Computed values

| Formula | Symmetry | Method | Average QTAIM atomic volume of Bi [Å³] | Average QTAIM atomic volume of Cu [Å³] | Average QTAIM atomic volume of O [Å³] | Average QTAIM atomic volume of Te [Å³] |
|---|---|---|---|---|---|---|
| bismuth copper oxytelluride | P4/nmm, tetragonal | r2SCAN | 20.0 | 14.3 | 12.8 | 31.1 |